Computed values

Mn replacing Si at the NiSi2(111)/α-quartz SiO2(0001) coincidence interface (Si-terminated NiSi2, O-terminated SiO2) (one solute atom per 0.88 nm², matched at 7:4 surface cells, rotated by 19.1°, SiO2 strained by 2.4% and 2.4%) was studied in DFT-PBEsol (remark: not checked against measurements; an idealized interface, with no sites tried inside the SiO2; the partner has distorted), where its ΔE_seg for the lowest-energy segregation site, bulk NiSi2 substitutional reference (negative = attractive) equals 0.33 eV.